An O atom (bonded to 3 In and 1 Zn; 2.81 Å from the defect) at an O vacancy holding one H (charge +1; as H on metal; the missing O was bonded to 2 In and 1 Zn; nearest metals In at 2.0 Å, In at 2.1 Å, Zn at 2.2 Å, Zn at 3.1 Å and Ga at 3.2 Å) in low-density a-InGaZnO₄ (ρ = 5.24 g/cm³) was studied in HSE06 on r²SCAN geometries (remark: such values missed their lab check; a learned potential made the glass), where its nuclear quadrupole coupling constant C_Q of ¹⁷O equals 2.43 MHz. Within LAK on r²SCAN geometries, an In atom (bonded to 5 O; 2.07 Å from the defect) at an O vacancy holding one H (charge +1; as H on metal; the missing O was bonded to 3 In and 1 Zn; nearest metals Zn at 1.6 Å, In at 2.1 Å, In at 2.6 Å, Zn at 3.0 Å and In at 3.0 Å) in amorphous In-Ga-Zn oxide (In:Ga:Zn = 5:1:3) (remark: such values missed their lab check, which had only other elements; a learned potential made the glass; the sign means little, as η is near 1) is found to have a quadrupole coupling constant C_Q of ¹¹⁵In of 181 MHz.